We ran r²SCAN with HSE06 band edges on a substitutional tantalum impurity at the gallium site (TaGa) in monoclinic Ga₂O₃ (4i site at (0.34, 0, 0.19)) (remark: further charges may be stable) and found that its zero-phonon energy for hole capture at a centre of charge +1 is 3.27 eV, its relaxation energy for hole capture in charge state +1 is 0.96 eV, its average phonon energy for hole capture in charge state +1 is 75 meV, its lower-bound estimate of the Huang–Rhys parameter S for hole trapping in charge state +1 is 12.8, its classical barrier height E_b for nonradiative h⁺ capture at q = +1 is 1.39 eV and its PL band maximum ħω_max for radiative capture of a VBM hole in charge state +1 is 2.31 eV.

When the CaCu₂GaF₈(110) surface (#12) (Cu termination above F) is calculated with r²SCAN, the Δz of surface Cu (positive away from the slab center) is -0.85 Å.

We ran r²SCAN on Hf on Zr's site next to Sc on Zr's site in monoclinic ZrO2 (P21/c) and found that its E_bind for (Hf_Zr-Sc_Zr)[−1] formed from Hf_Zr[0] + Sc_Zr[−1] (positive = bound) is 0.01 eV.

We ran r²SCAN on the (101) surface of PuIr2Si2 (P4/nmm) (ending in half a plane of Pu over IrSi) and found that its directionally averaged tensile surface stress is 2.4 N/m.